First-principles data

According to r2SCAN+SOC, a Bi dopant on a Nb site (BiNb) in Heusler AlNbRu2 (25% Bi) has a density of electronic states g(E) within roughly 0.4 eV on either side of the Fermi level of 0.104 states/eV per atom. According to vdW-DF2, Hg substituting for Al (next to 6 Al, 3 Ta and 3 Ti) in Ti3Ta2Al2C3 (R3m) (1 in 8) has a density of electronic states g(E) within roughly 0.4 eV on either side of the Fermi level of 0.376 states/eV per atom. At the HSE06 level, a (1 0 0)-oriented surface of ordered Mg0.5Hg0.5Se (#33) (3.7 Å film) shows a mean distance to the closest neighbouring atom of 2.525 Å, an extent of the slab's atomic coordinates along the surface normal of 1.988 Å and a closest atom–atom distance of 2.500 Å. According to HSE06+D3(BJ), a neutral Sn interstitial in Sn3Ge2Se10 (P-1) (30-atom cell) has a calculated energy gap between occupied and unoccupied states of 0.000 eV. At the SG4 level, a (100) film of Au3InGaSb (about 8 Å thick (on the ordered crystal's own axes), with Al for the outermost In) shows a density of electronic states g(E) within roughly 0.2 eV on either side of the Fermi level of 0.366 states/eV per atom. At the PBEsol+D3(BJ) level, In2S4Te (#87) shows a calculated band gap of 1.40 eV. According to r2SCAN, a K dopant on a Cs site (KCs) in Br6CaCsIn (#149) (1 in 6) has a substitutional energy of 0.35 eV. At the r2SCAN+rVV10 level, an Al dopant on a Fe site (AlFe) in full-Heusler Co2FeGa (1 in 8) shows a density of electronic states g(E) within roughly 0.4 eV on either side of the Fermi level of 0.484 states/eV per atom, a DOS spin polarization near EF of -18.63 %, a cell spin magnetic moment of 36.78 Bohr magnetons and a maximum atom-resolved spin moment of 2.965 Bohr magnetons.